DFT results

| formula | space group | system | method | remark | result |
|---|---|---|---|---|---|
| potassium copper arsenide (KCu<sub>4</sub>As<sub>2</sub>) | R-3m | r2SCAN structure | PBEsol | - | (ρ₀λ)_a, constant mean free path 13.7 ×10⁻¹⁶ Ω m²; product of bulk resistivity and electron mean free path for current along c, with constant mean free path 882 ×10⁻¹⁶ Ω m²; ρ·λ (constant-MFP model, with ρ taken as 3/Tr σ) 20.4 ×10⁻¹⁶ Ω m² |
| niobium boride (Nb<sub>2</sub>B<sub>3</sub>) | Cmcm | - | TASK | not checked against measurements | (ρ₀λ)_a, constant mean free path 10.9 ×10⁻¹⁶ Ω m²; ρλ along the b axis at constant λ 14.4 ×10⁻¹⁶ Ω m²; product of bulk resistivity and electron mean free path for current along c, with constant mean free path 8.62 ×10⁻¹⁶ Ω m²; directionally averaged resistivity–mean free path product, constant-λ approximation 10.8 ×10⁻¹⁶ Ω m² |
| intermetallic ZrAu<sub>3</sub> | Pmmn | r2SCAN structure, axes a < c < b | r²SCAN with spin–orbit coupling | - | (ρ₀λ)_a, constant mean free path 19.0 ×10⁻¹⁶ Ω m²; ρλ along the b axis at constant λ 10.4 ×10⁻¹⁶ Ω m²; product of bulk resistivity and electron mean free path for current along c, with constant mean free path 20.9 ×10⁻¹⁶ Ω m²; ρ·λ (constant-MFP model, with ρ taken as 3/Tr σ) 15.2 ×10⁻¹⁶ Ω m² |
| Cs7O | P-6m2 | r2SCAN structure | r²SCAN | - | (ρ₀λ)_a, constant mean free path 67.7 ×10⁻¹⁶ Ω m²; product of bulk resistivity and electron mean free path for current along c, with constant mean free path 68.4 ×10⁻¹⁶ Ω m²; ρ·λ (constant-MFP model, with ρ taken as 3/Tr σ) 67.9 ×10⁻¹⁶ Ω m² |
| BaNb4O6 | P4/mmm | r2SCAN structure | HSE06 | - | (ρ₀λ)_a, constant mean free path 27.0 ×10⁻¹⁶ Ω m²; product of bulk resistivity and electron mean free path for current along c, with constant mean free path 30.5 ×10⁻¹⁶ Ω m²; ρ·λ (constant-MFP model, with ρ taken as 3/Tr σ) 28.0 ×10⁻¹⁶ Ω m² |
| scandium ruthenium carbide (ScRu<sub>3</sub>C) | Pm-3m | - | TASK | not checked against measurements | product of bulk resistivity and electron mean free path, ρ₀λ, for constant mean free path 12.4 ×10⁻¹⁶ Ω m² |
| titanium gold hydride (Ti<sub>3</sub>AuH<sub>3</sub>) | Pm-3n | r2SCAN structure | PBEsol | - | product of bulk resistivity and electron mean free path, ρ₀λ, for constant mean free path 15.0 ×10⁻¹⁶ Ω m² |
| copper tin telluride (Cu<sub>5</sub>Sn<sub>2</sub>Te<sub>7</sub>) | C2 | r2SCAN structure, axes b < c < a | LAK | without dispersion, so weakly bound layers or chains may lie too far apart | ρ·λ (constant-MFP model, with ρ taken as 3/Tr σ) 43.9 ×10⁻¹⁶ Ω m² |
| D022 Al<sub>3</sub>Nb | I4/mmm | r2SCAN structure | LAK | - | (ρ₀λ)_a, constant mean free path 94.5 ×10⁻¹⁶ Ω m²; product of bulk resistivity and electron mean free path for current along c, with constant mean free path 60.4 ×10⁻¹⁶ Ω m²; ρ·λ (constant-MFP model, with ρ taken as 3/Tr σ) 79.6 ×10⁻¹⁶ Ω m² |
| LaRhGe2 | Cmcm | r2SCAN structure, axes c < a < b | HSE06 | - | (ρ₀λ)_a, constant mean free path 12.6 ×10⁻¹⁶ Ω m²; ρλ along the b axis at constant λ 43.1 ×10⁻¹⁶ Ω m²; product of bulk resistivity and electron mean free path for current along c, with constant mean free path 10.2 ×10⁻¹⁶ Ω m²; ρ·λ (constant-MFP model, with ρ taken as 3/Tr σ) 14.9 ×10⁻¹⁶ Ω m² |
| zirconium titanium hydride (ZrTi<sub>2</sub>H<sub>4</sub>) | Fd-3m | r2SCAN structure | PBEsol | its Fermi surface is small, so slight doping could change this greatly | product of bulk resistivity and electron mean free path, ρ₀λ, for constant mean free path 162 ×10⁻¹⁶ Ω m² |
| tantalum platinum telluride (TaPtTe<sub>5</sub>) | Cmcm | r2SCAN structure, axes a < b < c | LAK | without dispersion, so weakly bound layers or chains may lie too far apart | (ρ₀λ)_a, constant mean free path 23.5 ×10⁻¹⁶ Ω m²; ρλ along the b axis at constant λ 523 ×10⁻¹⁶ Ω m²; product of bulk resistivity and electron mean free path for current along c, with constant mean free path 36.0 ×10⁻¹⁶ Ω m²; ρ·λ (constant-MFP model, with ρ taken as 3/Tr σ) 41.5 ×10⁻¹⁶ Ω m² |
| Pt1 S1 Sb1 | P2<sub>1</sub>3 | r2SCAN structure | r²SCAN with spin–orbit coupling | - | product of bulk resistivity and electron mean free path, ρ₀λ, for constant mean free path 28.1 ×10⁻¹⁶ Ω m² |
| lanthanum platinum silicide (LaPt<sub>2</sub>Si<sub>2</sub>) | P4/nmm | r2SCAN structure | LAK | - | (ρ₀λ)_a, constant mean free path 9.90 ×10⁻¹⁶ Ω m²; product of bulk resistivity and electron mean free path for current along c, with constant mean free path 37.9 ×10⁻¹⁶ Ω m²; ρ·λ (constant-MFP model, with ρ taken as 3/Tr σ) 13.1 ×10⁻¹⁶ Ω m² |
| lutetium silicide (LuSi) | Cmcm | - | TASK | not checked against measurements | (ρ₀λ)_a, constant mean free path 50.1 ×10⁻¹⁶ Ω m²; ρλ along the b axis at constant λ 32.9 ×10⁻¹⁶ Ω m²; product of bulk resistivity and electron mean free path for current along c, with constant mean free path 7.50 ×10⁻¹⁶ Ω m²; directionally averaged resistivity–mean free path product, constant-λ approximation 16.3 ×10⁻¹⁶ Ω m² |
| ThSi2-type YSi<sub>2</sub> | - | r2SCAN structure | PBEsol | - | (ρ₀λ)_a, constant mean free path 13.3 ×10⁻¹⁶ Ω m²; product of bulk resistivity and electron mean free path for current along c, with constant mean free path 10.5 ×10⁻¹⁶ Ω m²; ρ·λ (constant-MFP model, with ρ taken as 3/Tr σ) 12.2 ×10⁻¹⁶ Ω m² |
| rock-salt LuS | - | r2SCAN structure | HSE06 | - | product of bulk resistivity and electron mean free path, ρ₀λ, for constant mean free path 9.40 ×10⁻¹⁶ Ω m² |
| rhodium boride (Rh<sub>5</sub>B<sub>4</sub>) | P6<sub>3</sub>/mmc | r2SCAN structure | r²SCAN | - | (ρ₀λ)_a, constant mean free path 16.4 ×10⁻¹⁶ Ω m²; product of bulk resistivity and electron mean free path for current along c, with constant mean free path 14.5 ×10⁻¹⁶ Ω m²; ρ·λ (constant-MFP model, with ρ taken as 3/Tr σ) 15.7 ×10⁻¹⁶ Ω m² |
| intermetallic MgIn<sub>3</sub> | Pm-3m | r2SCAN structure | HSE06 | - | product of bulk resistivity and electron mean free path, ρ₀λ, for constant mean free path 9.45 ×10⁻¹⁶ Ω m² |
| C40 TaSi<sub>2</sub> | P6<sub>2</sub>22 | - | LAK | not checked against measurements | (ρ₀λ)_a, constant mean free path 19.0 ×10⁻¹⁶ Ω m²; product of bulk resistivity and electron mean free path for current along c, with constant mean free path 20.7 ×10⁻¹⁶ Ω m²; directionally averaged resistivity–mean free path product, constant-λ approximation 19.6 ×10⁻¹⁶ Ω m² |
| iridium phosphide (Ir<sub>2</sub>P) | Fm-3m | r2SCAN structure | LAK | the lattice has imaginary phonons at 295 K in one or more functionals | product of bulk resistivity and electron mean free path, ρ₀λ, for constant mean free path 9.16 ×10⁻¹⁶ Ω m² |
| intermetallic LiPtIn<sub>2</sub> | Fm-3m | r2SCAN structure | r²SCAN | - | product of bulk resistivity and electron mean free path, ρ₀λ, for constant mean free path 11.9 ×10⁻¹⁶ Ω m² |
| intermetallic CaPdPb | Pnma | r2SCAN structure, axes b < a < c | LAK | - | (ρ₀λ)_a, constant mean free path 26.5 ×10⁻¹⁶ Ω m²; ρλ along the b axis at constant λ 19.2 ×10⁻¹⁶ Ω m²; product of bulk resistivity and electron mean free path for current along c, with constant mean free path 17.4 ×10⁻¹⁶ Ω m²; ρ·λ (constant-MFP model, with ρ taken as 3/Tr σ) 20.4 ×10⁻¹⁶ Ω m² |
| C36 TiCr<sub>2</sub> | P6<sub>3</sub>/mmc | r2SCAN structure | r²SCAN | - | (ρ₀λ)_a, constant mean free path 15.7 ×10⁻¹⁶ Ω m²; product of bulk resistivity and electron mean free path for current along c, with constant mean free path 17.0 ×10⁻¹⁶ Ω m²; ρ·λ (constant-MFP model, with ρ taken as 3/Tr σ) 16.1 ×10⁻¹⁶ Ω m² |
| intermetallic CuBe | Pm-3m | r2SCAN structure | PBEsol | - | product of bulk resistivity and electron mean free path, ρ₀λ, for constant mean free path 6.36 ×10⁻¹⁶ Ω m² |
| intermetallic AgAuZn<sub>2</sub> | Fm-3m | r2SCAN structure | HSE06 | - | product of bulk resistivity and electron mean free path, ρ₀λ, for constant mean free path 8.51 ×10⁻¹⁶ Ω m² |
| BaAu2Sb2 | P21/m | r2SCAN structure, axes b < a < c | PBEsol | without dispersion, so weakly bound layers or chains may lie too far apart | ρ·λ (constant-MFP model, with ρ taken as 3/Tr σ) 23.4 ×10⁻¹⁶ Ω m² |
| calcium palladium phosphide (CaPd<sub>2</sub>P<sub>2</sub>) | I4/mmm | - | TASK | not checked against measurements | (ρ₀λ)_a, constant mean free path 16.3 ×10⁻¹⁶ Ω m²; product of bulk resistivity and electron mean free path for current along c, with constant mean free path 9.69 ×10⁻¹⁶ Ω m²; directionally averaged resistivity–mean free path product, constant-λ approximation 13.3 ×10⁻¹⁶ Ω m² |
| intermetallic LuPdAl | P-62m | r2SCAN structure | LAK | - | (ρ₀λ)_a, constant mean free path 17.0 ×10⁻¹⁶ Ω m²; product of bulk resistivity and electron mean free path for current along c, with constant mean free path 7.66 ×10⁻¹⁶ Ω m²; ρ·λ (constant-MFP model, with ρ taken as 3/Tr σ) 12.1 ×10⁻¹⁶ Ω m² |
| scandium lead carbide (Sc<sub>3</sub>PbC) | Pm-3m | r2SCAN structure | r²SCAN with spin–orbit coupling | - | product of bulk resistivity and electron mean free path, ρ₀λ, for constant mean free path 20.2 ×10⁻¹⁶ Ω m² |
| intermetallic CuAuSn | I4/mmm | - | PBEsol | not checked against measurements | (ρ₀λ)_a, constant mean free path 9.24 ×10⁻¹⁶ Ω m²; product of bulk resistivity and electron mean free path for current along c, with constant mean free path 15.9 ×10⁻¹⁶ Ω m²; directionally averaged resistivity–mean free path product, constant-λ approximation 10.7 ×10⁻¹⁶ Ω m² |
| delta-Ni<sub>3</sub>Sb | - | r2SCAN structure, axes a < c < b | r²SCAN | - | (ρ₀λ)_a, constant mean free path 6.81 ×10⁻¹⁶ Ω m²; ρλ along the b axis at constant λ 11.4 ×10⁻¹⁶ Ω m²; product of bulk resistivity and electron mean free path for current along c, with constant mean free path 8.75 ×10⁻¹⁶ Ω m²; ρ·λ (constant-MFP model, with ρ taken as 3/Tr σ) 8.61 ×10⁻¹⁶ Ω m² |